Crystal  Space group  System  Theory  Remark  ¹⁷O HFC principal value Aii (lowest in magnitude) [MHz]  Intermediate-magnitude principal value of the ¹⁷O hyperfine tensor [MHz]  ¹⁷O A-tensor eigenvalue of largest magnitude [MHz]  Core-polarization contribution to the ¹⁷O isotropic hyperfine coupling constant [MHz]
sapphire (Al₂O₃)  -  Ca–F complex (CaAl–FO), charge -1, spin 1/2, about C1 symmetry, nucleus: O with 4 Al at 1.86 to 2.02 Å, 2.02 Å from the atom with the most spin  HSE06  this charge is never the stable one  -56.1  -56.3  -70.7  2.61
monoclinic ZrO₂  -  La–Ta complex (LaZr–TaZr), charge -1, spin 1/2, about C1 symmetry, nucleus: O with 1 Zr at 2.02 Å, 1 Ta at 2.03 Å and 1 La at 2.41 Å, 2.03 Å from the atom with the most spin  HSE06  -  -0.05  7.44  8.42  0.01
monoclinic HfO₂  No. 14  Sr–Ta complex (SrHf–TaHf), charge 0, spin 1/2, about C1 symmetry, nucleus: O with 2 Hf at 2.03 to 2.09 Å, 1 O at 2.08 Å and 1 Sr at 2.37 Å, with the most spin  HSE06  -  33.8  35.6  -234  76.9